{"compound": "amorphous In-Ga oxide (In:Ga = 2:1)", "system": "In atom (bonded to 6 O at 2.06 to 2.30 Å), defect-free, quenched sample 3", "method": "LAK on r2SCAN geometries", "remark": "such values missed their lab check, which had only other elements; a learned potential made the glass", "C_Q (e²qQ/h) of ¹¹⁵In [MHz]": -93}
{"compound": "amorphous In-Zn oxide (In:Zn = 5:1)", "system": "In atom (neighbours O at 2.15, 2.17, 2.19, 2.26 and 2.42 Å; H at 1.86 Å; nearest metal In at 3.28 Å; 1.86 Å from the defect) at interstitial H (charge -1; as H on metal; nearest metals In at 1.9 Å, In at 2.0 Å, Zn at 2.7 Å, In at 2.9 Å and In at 3.5 Å)", "method": "r²SCAN", "remark": "such values missed their lab check, which had only other elements; a learned potential made the glass; usually not the lowest form at this charge; includes a lasting rearrangement of the glass", "C_Q (e²qQ/h) of ¹¹⁵In [MHz]": 234, "asymmetry ηQ of the quadrupole coupling tensor": 0.53}
{"compound": "non-crystalline In–Ga–Zn oxide with [In]:[Ga]:[Zn] = 3:2:1", "system": "In atom (bonded to 5 O; 3.79 Å from the defect) at interstitial H (charge -1; as H on metal; nearest metals In at 1.9 Å, In at 1.9 Å, Zn at 2.3 Å, In at 2.7 Å and Ga at 3.3 Å)", "method": "r²SCAN", "remark": "such values missed their lab check, which had only other elements; a learned potential made the glass; usually not the lowest form at this charge", "C_Q (e²qQ/h) of ¹¹⁵In [MHz]": -248, "asymmetry ηQ of the quadrupole coupling tensor": 0.52}
{"compound": "amorphous InZnO_x (In/Zn = 2/1)", "system": "In atom (neighbours O at 2.07, 2.07, 2.08, 2.13 and 2.23 Å; nearest metal Zn at 3.25 Å; 2.8 Å from the defect) at interstitial H (charge +1; as a hydroxyl; nearest metals Zn at 2.3 Å, In at 2.6 Å, In at 2.7 Å, In at 2.8 Å and In at 3.0 Å)", "method": "r²SCAN", "remark": "such values missed their lab check, which had only other elements; a learned potential made the glass; the sign means little, as η is near 1", "C_Q (e²qQ/h) of ¹¹⁵In [MHz]": -193, "asymmetry ηQ of the quadrupole coupling tensor": 0.97}